We ran PBE on NbO6Rb2Ta (No. 25) and found that its volume is 13.9 Å³/atom.
We ran PBEsol on 2H-silicon carbide (initially wurtzite) (remark: doubtful: it includes the strain energy of another functional's geometry) and found that its energy relative to the P63mc (form 1) structure is 3.23 meV/atom.
When AsSiV6 (No. 200) (uniaxial [001] strain of -1%) is calculated with PBEsol, the density of states within about 0.2 eV of the Fermi level is 1.060 states/eV per atom.
When MoN2Zr (No. 123) is calculated with WC, the calculated band gap is 0.00 eV.